Calculated properties

formula	space group	case	functional	result
TiN	#225	cleavage through a sheet of Pt on Ti sites in the (100) plane, Pt at 2.79 atoms per nm² = 1 per 4 primitive cells of the plane, no net charge, fracture between atomic planes spaced 2.12 Å, Ti+N-terminated on both sides	r2SCAN	unrelaxed E_sep (opening δ = 0.25 Å) 0.392 J/m²; unrelaxed E_sep (opening δ = 0.33 Å) 0.587 J/m²; unrelaxed E_sep (opening δ = 0.45 Å) 0.875 J/m²; unrelaxed E_sep (opening δ = 0.65 Å) 1.293 J/m²; unrelaxed E_sep (opening δ = 0.9 Å) 1.698 J/m²; unrelaxed E_sep (opening δ = 1.4 Å) 2.216 J/m²
Co	#194	cleavage through a sheet of interstitial He in the (0001) plane, 4.78 He atoms/nm² (1 per 4 primitive surface cells), charge-neutral supercell, cleaved between atomic layers 1.98 Å apart	PBEsol	unrelaxed E_sep (opening δ = 0.25 Å) 0.302 J/m²; unrelaxed E_sep (opening δ = 0.45 Å) 0.752 J/m²; unrelaxed E_sep (opening δ = 0.52 Å) 0.924 J/m²; unrelaxed E_sep (opening δ = 0.65 Å) 1.240 J/m²; unrelaxed E_sep (opening δ = 0.9 Å) 1.801 J/m²; unrelaxed E_sep (opening δ = 1.4 Å) 2.634 J/m²